compound, system, theory, remark, result
Au_2 on clean MgO(100), "lowest-energy structure found, unreacted with the surface", r2SCAN+rVV10, this method missed its lab check, E_b/n relative to isolated adatoms (positive = attractive) 0.88 eV; dissociation energy for loss of one atom as an isolated adatom 1.75 eV; formation energy per metal atom (reference: bulk metal) 1.60 eV; binding energy per atom relative to free atoms (positive = bound) 2.22 eV
Mo_3 adsorbed on the (2×2) O(hcp)/Ru(0001) surface at 0.25 ML O coverage, "lowest-energy structure found, unreacted with the surface", RPBE, the same calculation in r2SCAN+rVV10 missed its lab check; rests on an intact structure that is metastable against reacting with the surface, E_b/n relative to isolated adatoms (positive = attractive) 0.71 eV; dissociation energy for loss of one atom as an isolated adatom 1.14 eV; formation energy per metal atom (reference: bulk metal) 1.54 eV; binding energy per atom relative to free atoms (positive = bound) 4.11 eV
a 5-atom Mo cluster on bare α-MoO3(010), "lowest form found, unreacted with the surface", rev-vdW-DF2, "the same calculation in r2SCAN+rVV10 missed its lab check; an atom lies within the surface; a larger cell may hold a lower, longer shape", "E_b/n relative to isolated adatoms (positive = attractive) 0.35 eV; dissociation energy for loss of one atom as an isolated adatom 0.33 eV; formation energy per metal atom (reference: bulk metal) 0.98 eV; binding energy per atom relative to free atoms (positive = bound) 5.78 eV; fragmentation energy, N → 3 + 2 atoms, both fragments adsorbed -0.65 eV"
a 5-atom W cluster on β-Si3N4(10-10) with 4.5 NH2 and 4.5 NH per nm², "lowest form found, unreacted with the surface", r2SCAN+rVV10, this method missed its lab check; may include a change of the surface itself; rests on an intact structure that is metastable against reacting with the surface, E_b/n relative to isolated adatoms (positive = attractive) 3.80 eV; dissociation energy for loss of one atom as an isolated adatom 5.74 eV
Ag_2 on clean ZrN(100), "lowest-energy structure found, unreacted with the surface", PBEsol, the same calculation in r2SCAN+rVV10 missed its lab check, E_b/n relative to isolated adatoms (positive = attractive) 0.09 eV; dissociation energy for loss of one atom as an isolated adatom 0.18 eV; formation energy per metal atom (reference: bulk metal) 1.05 eV; binding energy per atom relative to free atoms (positive = bound) 2.03 eV
Au_3 cluster on hydroxylated α-Al2O3(0001) with 15.3 bridging OH groups per nm², "lowest-energy structure found, unreacted with the surface", r2SCAN+rVV10, this method missed its lab check, E_b/n relative to isolated adatoms (positive = attractive) 0.98 eV; dissociation energy for loss of one atom as an isolated adatom 0.80 eV; formation energy per metal atom (reference: bulk metal) 1.82 eV; binding energy per atom relative to free atoms (positive = bound) 2.00 eV
a 4-atom Ni cluster on bare TiN(100), "lowest form found, unreacted with the surface", r2SCAN+rVV10, this method missed its lab check, "E_b/n relative to isolated adatoms (positive = attractive) 0.89 eV; dissociation energy for loss of one atom as an isolated adatom 1.46 eV; formation energy per metal atom (reference: bulk metal) 1.29 eV; binding energy per atom relative to free atoms (positive = bound) 3.55 eV; fragmentation energy, N → 2 + 2 atoms, both fragments adsorbed 1.28 eV"
"molybdenum cluster containing 2 atoms, supported on tantalum(110)", "lowest-energy structure found, unreacted with the surface", RPBE, the same calculation in r2SCAN+rVV10 missed its lab check, E_b/n relative to isolated adatoms (positive = attractive) 0.22 eV; dissociation energy for loss of one atom as an isolated adatom 0.44 eV; formation energy per metal atom (reference: bulk metal) 0.73 eV; binding energy per atom relative to free atoms (positive = bound) 4.92 eV